Computed values

When the Li_i–Ti_Hf pair in monoclinic HfO2 (total magnetic moment 0 μB for q = +1 and 1 μB for q = 0) is calculated with HISS (remark: the host also self-traps holes; such values missed their lab check), the emission linewidth at 0 K for hole capture by the 0 charge state is 0.52 eV.
We ran optB88-vdW//rev-vdW-DF2 on the reaction 2 AlH3(N(CH3)3)(g) + WO2Cl2(g) → W(s) + 2 AlCl(g) + 4/3 N(CH3)3(g) + 2 CO(g) + 6 H2(g) + 1/3 N2(g) (remark: this method missed its lab check, putting depositions too far uphill) and found that its ΔE_elec of reaction is 6.04 eV, its Gibbs free energy of reaction at 200 °C and 1 bar partial pressure of each gas is -0.36 eV, its Gibbs free energy of reaction at 300 °C and 1 bar partial pressure of each gas is -1.51 eV and its Gibbs free energy of reaction at 400 °C and 1 bar partial pressure of each gas is -2.66 eV.
We ran r²SCAN on interstitial Ir in amorphous ZnSnO3 (+3 charge state, average over supercells) (remark: not checked against measurements; a learned potential made the glass; a saddle is unconfirmed) and found that its barrier to diffuse 10 Å from its lowest-energy site is 3.89 eV.
When ScBr3 adsorbed on the (111) face of Al3Sc terminated by both aluminum and scandium and already bearing 10.3 scandium adatoms per square nanometer (1.16 nm² of surface per periodic cell) is calculated with rev-vdW-DF2 (remark: an adsorbed state may be short-lived; it may split as it lands), the adsorbate net charge from Bader charge analysis is -1.05 e, the adsorption-induced work function shift Δφ is 0.41 eV and the top harmonic vibrational frequency of the adsorbed species is 228 cm^-1.
When hexagonal BeO (space group P6_3mc) (B4 structure, tensile axis ∥ [10-10], uniaxial stress state) is calculated with RPBE (remark: the same calculation in r2SCAN missed its lab check), the ideal strength in tension (first peak of the true stress vs. strain curve) is 31.8 GPa.
We ran transition-state theory on rev-vdW-DF2//r2SCAN+rVV10 on the reaction O-SiH(NMe2)(OH)* + H2O → O-SiH(OH)2* + HNMe2 (co-reactant's ligand exchange; following O-H* + SiH(NMe2)3 → O-SiH(NMe2)2* + HNMe2 and then O-SiH(NMe2)2* + H2O → O-SiH(NMe2)(OH)* + HNMe2; the grafted Si is bonded to one O of the surface) on (101)-oriented alpha-cristobalite SiO2 with a silanol number of 4.9 OH/nm2 (all single silanols) (calculated in a cell of 1.63 square nanometers) (remark: r2SCAN+rVV10 missed its lab check on barriers; a higher saddle may lie on the way; the products lie above the transition state) and found that its log10(k/s⁻¹) from the adsorbed state at 300 °C is 5.3 and its log10(k/s⁻¹) from the adsorbed state at 400 °C is 6.3.
When a Zn atom (neighbours O at 1.90, 1.95, 1.97 and 2.16 Å; nearest metal Ga at 2.71 Å; 4.21 Å from the defect) at an O vacancy holding one H (charge 0; as H on metal; the missing O was bonded to 3 Ga and 1 Zn; nearest metals Ga at 1.7 Å, Ga at 1.9 Å, Ga at 2.5 Å, Zn at 2.7 Å and Ga at 3.6 Å) in amorphous indium gallium zinc oxide with an atomic ratio of In:Ga:Zn = 1:4:1 is calculated with HSE06 on r2SCAN geometries (remark: a learned potential made the glass; it may ionize in a larger cell; this form is never the stable one in HSE06), the local s spin magnetization inside the PAW sphere is 0.003 electrons, the np↑ − np↓ within the atomic PAW sphere is 0.007 electrons and the nd↑ − nd↓ in the atom's PAW sphere is 0.010 electrons.
We ran PBE0-D3(BJ)/SMD//B3LYP-D4 on Si–O bond cleavage in SiF3-OSn(OH)3 (tin silicate cluster model) by HF2⁻ in aqueous solution (3 additional explicit H₂O, etchant at 1 mol L⁻¹, associative reaction path) (remark: this method missed its lab check; includes the metal's uptake of water; the metal may hold too few waters; forms with a further bridge, which can be much lower, were left out) and found that its free energy of adduct intermediate IM3 with respect to the isolated reactants at 25 °C is -49.2 kJ mol⁻¹, its ΔG(INT4) vs. separated reactants (adduct, 25 °C) is -50.5 kJ mol⁻¹, its Gibbs energy change from the separated reactants to the fifth transition state (Si–O bond rupture) at 25 °C is -25.3 kJ mol⁻¹ and its ΔG(separated reactants → product complex) at 25 °C is -67.2 kJ mol⁻¹.
When the product complex of the gas-phase protolysis RuCp2 + CH3CH2OH → Ru(CH3CH2O)Cp + CpH (total electron spin 0) is calculated with ωB97M-V//ωB97X-D3(BJ) (remark: not checked against measurements), the enthalpy at 298 K with respect to the infinitely separated reactants is 149.3 kJ mol⁻¹.
We ran HSE06-D3(BJ)//r2SCAN+rVV10 on the reaction Ge2H5* + H* → GeH2* + GeH4(g) (elimination from an adsorbed fragment; the group's GeH3 leaves with the other site's H, and its Ge atom bonds to that site) at two bonded surface atoms (Si-Ge2H5 and Si-H) on otherwise H-covered Si(110) (1.25 nm² cell) (remark: not checked against measurements; a higher saddle may lie on the way; the saddle covers only part of the step) and found that its activation energy is 2.75 eV and its transition-state energy relative to the adsorbed products is 1.00 eV.
We ran RPBE on monoclinic O2Zr (space group P2_1/c) (baddeleyite cell with a < b < c and β = 99°, tensile strain along [010] under uniaxial-stress conditions) (remark: not checked against measurements; the functionals may not fail in the same way; the crystal gives way abruptly) and found that its engineering strain corresponding to the ideal tensile strength is 6.9 %.
When Mn_Ti in antiferrodistortive O3SrTi (charge -1, spin 2, about C1 symmetry, nucleus: O with 1 Ti at 1.88 Å, 1 Mn at 1.98 Å and 4 Sr at 2.67 to 2.83 Å, 1.98 Å from the atom with the most spin) is calculated with HSE06 (remark: some of the distortion may be the host's own), the ¹⁷O principal hyperfine coupling constant (smallest in magnitude) is -1.47 MHz, the intermediate-magnitude principal value of the ¹⁷O hyperfine tensor is -2.64 MHz, the ¹⁷O A-tensor eigenvalue of largest magnitude is -3.23 MHz and the A_iso^core(¹⁷O) is 0.13 MHz.